First-principles data

BaSe2O6 (R3)
functional: HSE06+D3(BJ)
remark: doubtful
orientationally averaged effective hole mass (harmonic average): 2.239 m0

HfRhNiCu (Pmmm)
functional: LDA (VWN)
density of electronic states g(E) within roughly 0.2 eV on either side of the Fermi level: 0.299 states/eV per atom
average band velocity magnitude at E_F: 2.883 10⁵ m/s

ScRhCuMg (F-43m)
functional: optB88-vdW
formation energy: -0.46 eV/atom

Si4GeC3 (No. 215), +0.8% biaxial strain in the (001) plane
functional: PBEsol
lowest ω_opt(Γ) (< 0 if imaginary): 197.0 cm⁻¹

WNb2Rh3 (No. 123)
functional: r2SCAN
average volume per atom: 15.3 Å³ per atom

Mg2IrCu3 (R-3m)
functional: HISS
calculated electronic band gap: 0.00 eV

ZnY3N (Pmmm)
functional: HSE06
calculated electronic band gap: 0.00 eV

Rb2MnI5Br (No. 107)
functional: MS-PBEl
formation energy: -1.00 eV/atom

La4Mg3Ga (R-3m), at 2 GPa
functional: HSE06
calculated electronic band gap: 0.00 eV

In4PBiSb2 (No. 160)
functional: HSE06
calculated electronic band gap: 0.00 eV

FeB-type zirconium monogermanide
functional: HSE03
average volume per atom: 18.7 Å³ per atom

Mg2HgZnSe4 (No. 121)
functional: LDA
remark: without LO-TO splitting
highest phonon wavenumber at q = 0 (without LO–TO splitting): 299 cm⁻¹

SrVO2 (R-3m), on the lattice of CaVO2
functional: PBEsol
remark: without LO-TO splitting
highest phonon wavenumber at q = 0 (without LO–TO splitting): 497 cm⁻¹

Ba2Sr2Mg4Si3Ge (I4mm)
functional: PBEsol
average volume per atom: 26.4 Å³ per atom

TlInCd2F4Cl2 (No. 107), at 1 GPa
functional: r2SCAN
remark: without LO-TO splitting
highest phonon wavenumber at q = 0 (without LO–TO splitting): 423 cm⁻¹

InGa5Sb6 (No. 156)
functional: PBEsol
average volume per atom: 29.5 Å³ per atom